Simulation summary

Formula; System; Theory; Remark; Number of the slab's bonds left broken
Si(100)-2×1 fully covered by Br-Si-Si-Br dimers; one impact of a neutral 50 eV Ar atom, incident at 75° from the normal, on a line that passes 1.68 Å from Br 2.1 Å above the top and 0.29 Å from Br 2.1 Å above the top, slab at 0 K; r²SCAN molecular dynamics; "not checked against measurements; one trajectory, not a mean"; 0.00
clean Pt(111); one impact of a neutral 6.8 eV Xe atom, incident axis tilted 45° from the surface normal, two top-layer Pt atoms 0.44 and 1.89 Å off axis, slab T = 0 K; r²SCAN molecular dynamics; "not checked against measurements; one trajectory, not a mean"; 0.00
graphite(0001) surface; one impact of a neutral 5 eV Ar atom, incident axis tilted 60° from the surface normal, two top-layer C atoms 1.42 and 1.17 Å off axis, slab T = 0 K; r²SCAN molecular dynamics; "not checked against measurements; one trajectory, not a mean"; 0.00
clean W(110); one impact of a neutral 15 eV Ar atom, normally incident on a substrate at 0 K, aimed 0.1 Å off the outermost tungsten atom, along a line 0.10 Å from top-layer tungsten and 1.48 Å from tungsten 2.1 Å beneath the top; r²SCAN molecular dynamics; "not checked against measurements; one trajectory, not a mean"; 0.00